Simulation summary

[rev-vdW-DF2] Ru(cyclo[C(CH2CH2)CHCHCHCH])(EtCp) adsorbed on Ru(10-11) (remark: this method missed its lab check; some starts fell apart, so it may be short-lived): formation energy relative to Ru(s), CH₄(g) and H₂(g) = 10.58 eV